compound, system, functional, remark, initial-state O 1s core-level shift (CLS) from the mean O binding energy in the defect-free film [eV], change in the atom's initial-state O 1s binding energy on introducing the defect [eV]
low-density non-crystalline InGaZnO4 (mass density 4.75 g/cm³), "O atom (bonded to 2 In and 1 Ga; to 2 In, 1 Ga and 1 Zn without the defect; 3.18 Å from the defect) at an O vacancy holding two H (charge 0; as two H on metals; the missing O was bonded to 1 In and 3 Zn; nearest metals Zn at 1.8 Å, In at 1.9 Å, Zn at 2.0 Å, Zn at 3.2 Å and Zn at 3.2 Å)", r²SCAN, not checked against measurements; a learned potential made the glass; includes a lasting rearrangement of the glass; with the core hole its sign may differ, 0.01, -0.12
amorphous Ga-Zn oxide (Ga:Zn = 1:1), "O atom (bonded to 2 Ga and 1 Zn; 3.08 Å from the defect) at an O vacancy holding one H (charge -1; as H on metal; the missing O was bonded to 1 Ga and 2 Zn; nearest metals Ga at 1.7 Å, Zn at 2.0 Å, Zn at 2.3 Å, Zn at 2.8 Å and Ga at 3.6 Å)", r²SCAN, "not checked against measurements; a learned potential made the glass; it may ionize in a larger cell; metals trap two of the electrons; without the cell's charged background, about 0.2 eV higher per unit of positive charge; with the core hole its sign may differ", -0.59, -0.02
amorphous 1:3:2 indium-gallium-zinc oxide, "O atom (bonded to 1 In, 1 Ga and 2 Zn; 3.10 Å from the defect) at interstitial H (charge -1; as a hydroxyl; nearest metals Zn at 2.6 Å, Zn at 2.7 Å, Ga at 2.7 Å, In at 2.8 Å and Ga at 2.9 Å)", r²SCAN, "not checked against measurements; a learned potential made the glass; metals trap two of the electrons, and in HSE06 such forms are almost never as stable as charge +1; without the cell's charged background, about 0.2 eV higher per unit of positive charge; with the core hole its sign may differ", -0.06, -0.02
amorphous 2:1:3 indium-gallium-zinc oxide, "O atom (neighbours Zn at 1.96 Å (which has 4 O), Ga at 1.99 Å (5 O), Zn at 2.03 Å (4 O), Zn at 2.06 Å (4 O); 3.7 Å from the defect) at interstitial H (charge -1; as H on metal; nearest metals Zn at 1.7 Å, Zn at 1.7 Å, Zn at 2.6 Å, Zn at 2.7 Å and Zn at 3.0 Å)", r²SCAN, "not checked against measurements; a learned potential made the glass; usually not the lowest form at this charge; includes a lasting rearrangement of the glass; without the cell's charged background, about 0.2 eV higher per unit of positive charge; with the core hole its sign may differ", -0.08, -0.71
amorphous In-Ga-O with In:Ga = 2:1, "O atom (bonded to 3 In; 3.30 Å from the defect) at an O vacancy holding one H (charge -1; as H on metal; the missing O was bonded to 4 In; nearest metals In at 2.0 Å, In at 2.2 Å, In at 2.4 Å, In at 2.6 Å and Ga at 3.4 Å)", r²SCAN, "not checked against measurements; a learned potential made the glass; it may ionize in a larger cell; metals trap two of the electrons, and in HSE06 such forms are almost never as stable as charge +1; includes a lasting rearrangement of the glass; without the cell's charged background, about 0.2 eV higher per unit of positive charge; with the core hole its sign may differ", -0.10, 0.00
amorphous 2:3:1 indium-gallium-zinc oxide, "O atom (bonded to 3 In and 1 Ga; to 2 In and 1 Ga without the defect; 2.48 Å from the defect) at an O vacancy holding one H (charge -1; as H on metal; the missing O was bonded to 1 In, 2 Ga and 1 Zn; nearest metals Ga at 1.6 Å, Ga at 1.8 Å, Zn at 2.5 Å, In at 2.8 Å and Ga at 3.3 Å)", r²SCAN, "not checked against measurements; a learned potential made the glass; metals trap two of the electrons, and in HSE06 such forms are almost never as stable as charge +1; without the cell's charged background, about 0.2 eV higher per unit of positive charge; with the core hole its sign may differ", -0.05, -0.40
amorphous In-Ga oxide (In:Ga = 1:2), "O atom (bonded to 4 In; to 3 In without the defect; 3.57 Å from the defect) at interstitial H (charge -1; as a hydroxyl; nearest metals Ga at 2.3 Å, In at 2.5 Å, In at 2.5 Å, In at 2.8 Å and Ga at 3.1 Å)", r²SCAN, "not checked against measurements; a learned potential made the glass; metals trap two of the electrons, and in HSE06 such forms are almost never as stable as charge +1; includes a lasting rearrangement of the glass; without the cell's charged background, about 0.2 eV higher per unit of positive charge; with the core hole its sign may differ", -0.07, 0.25
amorphous Ga-Zn oxide (Ga:Zn = 1:2), "O atom (bonded to 4 Zn; to 5 Zn without the defect; 2.81 Å from the defect) at an O vacancy (charge 0; the missing O was bonded to 1 Ga and 3 Zn; nearest metals Zn at 1.6 Å, Zn at 1.7 Å, Ga at 1.8 Å, Zn at 2.3 Å and Zn at 3.5 Å)", r²SCAN, not checked against measurements; a learned potential made the glass; with the core hole its sign may differ, 0.04, -0.21
amorphous In-Zn-O with In:Zn = 2:1, "O atom (bonded to 2 In and 1 Zn; 3.04 Å from the defect) at an O vacancy (charge +2; the missing O was bonded to 3 In; nearest metals In at 2.3 Å, In at 2.3 Å, In at 2.4 Å, Zn at 3.1 Å and In at 3.6 Å)", r²SCAN, "not checked against measurements; a learned potential made the glass; without the cell's charged background, about 0.2 eV higher per unit of positive charge; with the core hole its sign may differ", 0.09, 0.69
amorphous 4:2:3 indium-gallium-zinc oxide, "O atom (bonded to 2 In and 2 Zn; 2.75 Å from the defect) at an O vacancy (charge +2; the missing O was bonded to 1 In, 1 Ga and 1 Zn; nearest metals In at 2.3 Å, Zn at 2.7 Å, Zn at 2.7 Å, Ga at 3.2 Å and Ga at 3.4 Å)", r²SCAN, "not checked against measurements; a learned potential made the glass; includes a lasting rearrangement of the glass; without the cell's charged background, about 0.2 eV higher per unit of positive charge; with the core hole its sign may differ", 0.35, 0.20
amorphous In-Ga-O with In:Ga = 1:1, "O atom (bonded to 1 In and 2 Ga; to 2 In and 2 Ga without the defect; 2.55 Å from the defect) at an O vacancy holding one H (charge +1; as H on metal; the missing O was bonded to 3 In and 1 Ga; nearest metals In at 2.0 Å, In at 2.1 Å, Ga at 2.4 Å, In at 2.6 Å and In at 3.8 Å)", r²SCAN, "not checked against measurements; a learned potential made the glass; without the cell's charged background, about 0.2 eV higher per unit of positive charge; with the core hole its sign may differ", 0.66, 0.35
amorphous In-Zn oxide (In:Zn = 1:2), "O atom (bonded to 3 Zn; 1.67 Å from the defect) at interstitial H (charge -1; as a hydroxyl; nearest metals Zn at 2.2 Å, Zn at 2.5 Å, Zn at 2.6 Å, In at 2.8 Å and In at 2.9 Å)", r²SCAN, "not checked against measurements; a learned potential made the glass; it may ionize in a larger cell; metals trap two of the electrons, and in HSE06 such forms are almost never as stable as charge +1; without the cell's charged background, about 0.2 eV higher per unit of positive charge; with the core hole its sign may differ", -0.39, 0.04